Simulation summary

NaAlSiS4 (I-4); DFT-r2SCAN; electronic part of the relative permittivity (ε_el) 4.14; frequency of the softest optical mode at the Brillouin-zone center 95 cm⁻¹; top of the phonon spectrum at Γ with the LO–TO correction applied 570 cm⁻¹; average frequency ω_avg of the polar lattice vibrations 166 cm⁻¹
Ca7Mg5Te4O24 (P2); DFT-r2SCAN; electronic part of the relative permittivity (ε_el) 3.43; frequency of the softest optical mode at the Brillouin-zone center 40 cm⁻¹; top of the phonon spectrum at Γ with the LO–TO correction applied 805 cm⁻¹; average frequency ω_avg of the polar lattice vibrations 91 cm⁻¹
Ruddlesden–Popper Ba3Sn2O7; DFT-r2SCAN; electronic part of the relative permittivity (ε_el) 4.12; frequency of the softest optical mode at the Brillouin-zone center 73 cm⁻¹; top of the phonon spectrum at Γ with the LO–TO correction applied 687 cm⁻¹; average frequency ω_avg of the polar lattice vibrations 172 cm⁻¹
Cs2LiTlF6 (Fm-3m); DFT-PBEsol; electronic part of the relative permittivity (ε_el) 2.67; frequency of the softest optical mode at the Brillouin-zone center 76 cm⁻¹; top of the phonon spectrum at Γ with the LO–TO correction applied 425 cm⁻¹; width of the negative-permittivity region between 30 and 330 cm⁻¹ 151 cm⁻¹; lowest IR-active phonon frequency 84 cm⁻¹
CsClF (I4/mmm); DFT-HSE06; electronic part of the relative permittivity (ε_el) 2.41; frequency of the softest optical mode at the Brillouin-zone center 37 cm⁻¹; top of the phonon spectrum at Γ with the LO–TO correction applied 468 cm⁻¹; zero-frequency birefringence 2.00; lowest IR-active phonon frequency 69 cm⁻¹
CsTlTe3 (Imm2); DFT-r2SCAN; electronic part of the relative permittivity (ε_el) 12.46
lutetium orthoborate (R3); DFT-r2SCAN; electronic part of the relative permittivity (ε_el) 3.10; frequency of the softest optical mode at the Brillouin-zone center 106 cm⁻¹; top of the phonon spectrum at Γ with the LO–TO correction applied 1398 cm⁻¹
ScPdP (F-43m); DFT-r2SCAN; electronic part of the relative permittivity (ε_el) 14.76
CuAuH2S2 (Cmme); DFT-r2SCAN; electronic part of the relative permittivity (ε_el) 5.69
Zr2VO5(PO4) (Aem2); DFT-PBEsol; electronic part of the relative permittivity (ε_el) 4.05; frequency of the softest optical mode at the Brillouin-zone center 45 cm⁻¹; top of the phonon spectrum at Γ with the LO–TO correction applied 1253 cm⁻¹; largest principal component of the Born dynamical charge on zirconium 7.36 e; largest principal refractive index 2.10
Y2PtSe2 (R-3m); DFT-r2SCAN; electronic part of the relative permittivity (ε_el) 9.74
6R-lead diiodide; DFT-r2SCAN; electronic part of the relative permittivity (ε_el) 5.50; vs lab value: PbI2 (P-3m1): electronic permittivity 6.1 (in the basal plane, infrared reflectivity)